HSE06-D3(BJ)//r²SCAN+rVV10 run on amorphous SiO2 film surface with an areal OH density of 4.1/nm², bis(ethylcyclopentadienyl)ruthenium adsorbed on a full inhibitor layer of benzotriazole (bound by benzotriazole + OH* → C6H4N3* + H2O; 2.1 per nm²), 1.45 nm² surface unit cell (remark: not checked against measurements; one patch of a glass that a learned potential made; the slab has a lower form) finished: molecular ΔE_ads (negative for binding) = -1.11 eV
r²SCAN+rVV10 run on pristine TiN(100), (1-ethyl-1,4-cyclohexadiene)(ethylbenzene)ruthenium adsorbed on a full inhibitor layer of aniline (bound by aniline → C6H6N* + ½ H2; 4.5 per nm²), less one molecule per cell,, 1.78 nm² surface unit cell (remark: not checked against measurements; its electronic state is in doubt) finished: molecular ΔE_ads (negative for binding) = -0.86 eV
rev-vdW-DF2//r²SCAN+rVV10 run on amorphous Si3N4, surface groups: 4.3 NH2/nm² + 4.3 NH/nm², bis(ethylbenzene)molybdenum adsorbed on a full inhibitor layer of acetylacetone (enol) (bound by Hacac + NH2* → C5H7O2* + NH3; 3.4 per nm²), 1.16 nm² surface unit cell (remark: not checked against measurements; one patch of a glass that a learned potential made; the slab has a lower form) finished: molecular ΔE_ads (negative for binding) = -0.74 eV
optB88-vdW//r²SCAN+rVV10 run on bare Ru(0001) slab, dicobalt hexacarbonyl tert-butylacetylene adsorbed, 1.01 nm² surface unit cell (remark: not checked against measurements; the adsorbed molecule has a nearly broken bond) finished: molecular ΔE_ads (negative for binding) = -5.81 eV
rev-vdW-DF2//r²SCAN+rVV10 run on bare W(110) slab, (cyclopentadienyl)tris(dimethylamido)hafnium adsorbed on a full inhibitor layer of isopropanol (bound by iPrOH → C3H7O* + ½ H2; 4.0 per nm²), less one molecule per cell,, 1.48 nm² surface unit cell (remark: not checked against measurements) finished: molecular ΔE_ads (negative for binding) = -0.63 eV
ωB97M-V//r²SCAN+rVV10 run on amorphous HfO2 film surface with an areal OH density of 6.7/nm², MoO2Cl2 adsorbed on a full inhibitor layer of acetylacetone (enol) (bound by Hacac + OH* → C5H7O2* + H2O; 3.3 per nm²), less one molecule per cell,, 1.19 nm² surface unit cell (remark: not checked against measurements; includes a rearrangement of the surface; one patch of a glass that a learned potential made) finished: molecular ΔE_ads (negative for binding) = -1.33 eV
optB88-vdW//r²SCAN+rVV10 run on amorphous Al2O3 with 7.2 OH per nm², octylphosphonic acid adsorbed, 2.22 nm² cell (remark: not checked against measurements; includes a surface proton's move; one patch of a glass that a learned potential made; the slab has a lower form) finished: molecular ΔE_ads (negative for binding) = -2.98 eV